Calculated properties

According to r²SCAN, an O vacancy in an m-HfO2(010) stack contacted on both sides by TiN(001) electrodes (2.0 Å from the electrode's outer plane at interface 1, at a site bonded to 3 Hf + 1 Ti, 9.4×10¹³ per cm²) (remark: one site in one model; only its sign was checked against measurements) has an electron injection barrier shift (positive = EWF increase) of -0.08 eV.